[r2SCAN] BaZnIn2Sn (space group I4mm) (remark: metallic, and in good metals electrons carry most of the heat): electronic thermal conductivity by Wiedemann Franz at 300 K = 23 W/(m K), bulk over shear modulus = 1.71, longitudinal sound speed = 3.45 km/s, transverse sound speed = 1.98 km/s, mean sound speed = 2.20 km/s, Debye temperature = 216 K, minimum lattice thermal conductivity = 0.45 W/(m K)
[r2SCAN] TiTa2Pt (space group Ama2) (remark: metallic, and in good metals electrons carry most of the heat): electronic thermal conductivity by Wiedemann Franz at 300 K = 25 W/(m K), bulk over shear modulus = 1.89, longitudinal sound speed = 5.01 km/s, transverse sound speed = 2.79 km/s, mean sound speed = 3.11 km/s, Debye temperature = 362 K, minimum lattice thermal conductivity = 0.90 W/(m K)